First-principles data

r2SCAN meta-GGA gives interstitially incorporated Re in amorphous Ir45Ta55 (relaxed from the largest voids, mean over sites) (remark: this method missed its lab check; a learned potential made the glass; single hops understate the barrier to diffusion) a migration barrier of the lowest-energy single hop, relative to its starting site of 1.58 eV.

RPBE on r2SCAN geometries gives interstitially incorporated Pt in amorphous Ru70Ta30 (relaxed from the largest voids, mean over sites) (remark: the same calculation in r2SCAN missed its lab check; a learned potential made the glass; single hops understate the barrier to diffusion) a migration barrier of the lowest-energy single hop, relative to its starting site of 1.79 eV.

r2SCAN meta-GGA predicts that interstitially incorporated La in amorphous Ru72B28 (relaxed from the largest voids, mean over sites) (remark: this method missed its lab check; a learned potential made the glass; some hops end in hardly any well; other atoms move most in some hops; single hops understate the barrier to diffusion) has a migration barrier of the lowest-energy single hop, relative to its starting site of 2.68 eV.

PBEsol on r2SCAN geometries gives interstitially incorporated Pd in amorphous Ru80P20 (relaxed from the largest voids, mean over sites) (remark: the same calculation in r2SCAN missed its lab check; a learned potential made the glass; some hops don't start from their lowest state; single hops understate the barrier to diffusion) a migration barrier of the lowest-energy single hop, relative to its starting site of 1.22 eV.

RPBE on r2SCAN geometries predicts that interstitially incorporated Sn in amorphous TiN (relaxed from the largest voids, mean over sites) (remark: the same calculation in r2SCAN missed its lab check; a learned potential made the glass; the glass settled further at some sites; single hops understate the barrier to diffusion) has a migration barrier of the lowest-energy single hop, relative to its starting site of 2.27 eV.

PBEsol on r2SCAN geometries predicts that interstitially incorporated Zr in amorphous Ti47N33O20 (relaxed from the largest voids, mean over sites) (remark: the same calculation in r2SCAN missed its lab check; a learned potential made the glass; single hops understate the barrier to diffusion) has a migration barrier of the lowest-energy single hop, relative to its starting site of 1.75 eV and a transition-state solution energy for the easiest hop, relative to bulk zirconium of 0.21 eV.

r2SCAN meta-GGA gives interstitially incorporated In in amorphous W2C (relaxed from the largest voids, mean over sites) (remark: this method missed its lab check; a learned potential made the glass; single hops understate the barrier to diffusion) a migration barrier of the lowest-energy single hop, relative to its starting site of 2.68 eV.

r2SCAN meta-GGA gives interstitially incorporated Be in amorphous Ta75Si25 (relaxed from the largest voids, mean over sites) (remark: this method missed its lab check; a learned potential made the glass; single hops understate the barrier to diffusion) a migration barrier of the lowest-energy single hop, relative to its starting site of 1.18 eV and a transition-state solution energy for the easiest hop, relative to bulk beryllium of 1.31 eV.

PBEsol on r2SCAN geometries gives interstitially incorporated Mg in amorphous Ti47N33O20 (relaxed from the largest voids, mean over sites) (remark: the same calculation in r2SCAN missed its lab check; a learned potential made the glass; the glass settled further at some sites; other atoms move most in some hops; single hops understate the barrier to diffusion) a migration barrier of the lowest-energy single hop, relative to its starting site of 1.23 eV and a transition-state solution energy for the easiest hop, relative to bulk magnesium of 0.95 eV.

r2SCAN meta-GGA gives an extra In atom in amorphous TiB2 (relaxed from the largest voids, mean over sites) (remark: this method missed its lab check; a learned potential made the glass; some hops end in hardly any well; the glass settled further at some sites; single hops understate the barrier to diffusion) a migration barrier of the lowest-energy single hop, relative to its starting site of 3.15 eV.

RPBE on r2SCAN geometries predicts that interstitially incorporated In in amorphous Ru46W28N26 (relaxed from the largest voids, mean over sites) (remark: the same calculation in r2SCAN missed its lab check; a learned potential made the glass; other atoms move most in some hops; single hops understate the barrier to diffusion) has a migration barrier of the lowest-energy single hop, relative to its starting site of 1.97 eV.

r2SCAN meta-GGA gives interstitially incorporated Zr in amorphous WSi2 (relaxed from the largest voids, mean over sites) (remark: this method missed its lab check; a learned potential made the glass; the glass settled further at some sites; single hops understate the barrier to diffusion) a migration barrier of the lowest-energy single hop, relative to its starting site of 1.69 eV and a transition-state solution energy for the easiest hop, relative to bulk zirconium of 0.46 eV.

PBEsol on r2SCAN geometries predicts that interstitially incorporated Ga in amorphous W36Si14N50 (relaxed from the largest voids, mean over sites) (remark: the same calculation in r2SCAN missed its lab check; a learned potential made the glass; the glass settled further at some sites; single hops understate the barrier to diffusion) has a migration barrier of the lowest-energy single hop, relative to its starting site of 0.95 eV and a transition-state solution energy for the easiest hop, relative to bulk gallium of 1.37 eV.

PBEsol on r2SCAN geometries predicts that interstitially incorporated B in amorphous Ru37Ta37N26 (relaxed from the largest voids, mean over sites) (remark: the same calculation in r2SCAN missed its lab check; a learned potential made the glass; some hops end in hardly any well; single hops understate the barrier to diffusion) has a migration barrier of the lowest-energy single hop, relative to its starting site of 1.16 eV and a transition-state solution energy for the easiest hop, relative to bulk boron of 1.22 eV.

r2SCAN meta-GGA predicts that an extra Hf atom in amorphous Ru46W28N26 (relaxed from the largest voids, mean over sites) (remark: this method missed its lab check; a learned potential made the glass; single hops understate the barrier to diffusion) has a migration barrier of the lowest-energy single hop, relative to its starting site of 1.77 eV and a transition-state solution energy for the easiest hop, relative to bulk hafnium of -0.29 eV.

r2SCAN meta-GGA predicts that interstitially incorporated In in amorphous ZrB2 (relaxed from the largest voids, mean over sites) (remark: this method missed its lab check; a learned potential made the glass; some hops end in hardly any well; single hops understate the barrier to diffusion) has a migration barrier of the lowest-energy single hop, relative to its starting site of 2.91 eV and a transition-state solution energy for the easiest hop, relative to bulk indium of 4.82 eV.